Simulation summary

Crystal; Symmetry; Case; Method; Remark; Result
tetragonal Pt2Pd3Li; #123; -; r²SCAN; -; mean atomic volume 14.4 Å³ per atom
rhombohedral In4Al3P4Sb3; #160; -; PET-MAD-S 1.6 (machine-learned potential); -; mean atomic volume 27.1 Å³ per atom
trigonal SnSeTe; #164; on the lattice of PtSeTe; r2SCAN+rVV10; without LO-TO splitting; top zone-centre optical mode 221 1/cm
WTiSi3C5; P3m1; -2.4% uniaxial strain along [11-20], other dimensions held; r2SCAN+D3(BJ)-ATM+SOC; doubtful: the cells may differ in a second way, such as a distortion that only some of them made, so their differences needn't come from the stated change; "density of states N(E) averaged over approximately E_F ± 0.2 eV 0.228 states/eV per atom; E_strained − E_unstrained 6.406 meV/atom; stress along the uniaxial loading direction (positive for tension) -9.254 GPa"
Ag4Ge2Te5S; Cm; -; GGA-PBEsol; -; mean atomic volume 28.6 Å³ per atom
tetragonal HfZrMoCo; #99; on the lattice of HfZrMoRh; r²SCAN; -; "average nearest-neighbor distance 2.838 Å; average Co-site bond length (8 nearest neighbors) 2.834 Å"
NiAu3; I4/mmm; -; r²SCAN; -; "density of states N(E) averaged over approximately E_F ± 0.2 eV 0.548 states/eV per atom; mean Fermi velocity ⟨v_F⟩ 5.672 10⁵ m/s; directionally averaged bare plasma frequency 6.139 eV; intraband plasma energy for polarisation parallel to the basal plane 6.110 eV; c-axis Drude plasma frequency 6.198 eV; (ρλ)_avg over directions 9.187 10⁻¹⁶ Ω m²"
SrNi2Cu3; P6/mmm; -; r²SCAN; -; heat of formation -0.01 eV per atom
tetragonal Cu2NiAl3; #123; -; HSE; -; heat of formation -0.39 eV per atom
rhombohedral BaAgAl2; #166; -; r²SCAN; -; "phonon-limited in-plane resistivity ρ_ab at room temperature 27.72 μΩ·cm; phonon-limited resistivity along the c axis at room temperature 72.55 μΩ·cm; λ 0.686; electron mean free path (EMFP) at room temperature 5.574 nm"
rhombohedral CsPS2; #166; -; GGA-PBEsol; -; "elastic stiffness constant C13 27.81 GPa; elastic stiffness constant C33 118.2 GPa; elastic stiffness constant C44 32.21 GPa; Poisson's ratio (Hill) 0.216; aggregate compressional wave velocity V_P 4.862 km s⁻¹; aggregate shear-wave velocity V_S 2.925 km s⁻¹"
NiAs-type magnesium selenide; -; +0.75% biaxial strain in the (0001) plane; GGA-PBEsol; without LO-TO splitting; top zone-centre optical mode 368 1/cm
triclinic ZnCdSi2P3As; #1; -; HSE; -; "hole effective mass m_h* harmonically averaged over directions 0.296 m0; G_Hill 47.42 GPa; Young's modulus (Voigt–Reuss–Hill average) 119.5 GPa; maximum phonon frequency at Γ (simulation cell) 491.8 1/cm; ΔH_mix relative to Zn2Si2P3As (C2) and Cd2Si2P3As (C2) 10.85 meV/atom; Poisson's ratio (Hill) 0.260"
monoclinic SiSSe; #12; -; PET-OMat-S+D3(BJ) (machine-learned potential); -; lowest optical-branch frequency at the BZ center (negative for an imaginary mode) 77.80 1/cm
Ga4PAsSb2; Pmm2; -; vdW-DF3-opt2; -; "G_Hill 32.80 GPa; Young's modulus (Voigt–Reuss–Hill average) 82.48 GPa; Poisson's ratio (Hill) 0.257; H_V (empirical estimate) 4.953 GPa; aggregate compressional wave velocity V_P 4.416 km s⁻¹; aggregate shear-wave velocity V_S 2.525 km s⁻¹"
La2Pt4ZnAg3; C222; -1% biaxial strain in the (100) plane; SevenNet-l3i5 (machine-learned potential); -; lowest optical-branch frequency at the BZ center (negative for an imaginary mode) 24.15 1/cm